{"compound": "Sn2Ge2Se3Te", "space_group": "No. 6", "method": "r2SCAN", "remark": "doubtful: it includes the strain energy of another functional's geometry", "energy of formation [eV per atom]": -0.24}
{"compound": "ordered Ga0.625Al0.375N", "space_group": "No. 160", "method": "HSE06", "energy of formation [eV per atom]": -0.89}